First-principles data

Ca4GaTaO8 [Cmmm] | MS0 (remark: doubtful) | electron effective mass: 1.35 m_e
Y2H2BrI3 [P-6m2], P3m1 order with 15% unlike pairs | GLLB-SC | electron effective mass: 0.98 m_e
BaCaBiBr [R-3m], -4.5% uniaxial strain along [1-100] | PBEsol (remark: doubtful) | electron effective mass: 0.66 m_e
CdClI [P21/m], +3.6% uniaxial strain along [001], other dimensions held | r2SCAN+D3(BJ) | electron effective mass: 0.33 m_e
CaGaAsO [P6_3mc], [0001], [1-100] shear strain component = +1.5% | r2SCAN+D4 (remark: doubtful) | electron effective mass: 0.29 m_e
C14H12Br4 [P-1], at 1.5 gigapascals | r2SCAN+D3(BJ)-ATM | electron effective mass: 0.90 m_e
Ne [Fm-3m], at 4 gigapascals | r2SCAN+D3(BJ) | electron effective mass: 0.71 m_e; vs measured: Ne (solid, Fm-3m) at ambient pressure: electron mass = 0.5 m_e (from Wannier series of Xe impurity, impurity exciton spectra)
Sb2SO6 [Ccce] | TASK | electron effective mass: 0.67 m_e
BaAg2SnSe3Te [P1] | r²SCAN | electron effective mass: 0.44 m_e
BeCd3Se2Te2 [Pmm2] | SG4 | electron effective mass: 0.09 m_e
Ge2Si3 [Imma], (010) in-plane biaxial strain of -1% | r²SCAN | electron effective mass: 0.22 m_e
Na4AuI2Cl [P-1] | r²SCAN | electron effective mass: 0.37 m_e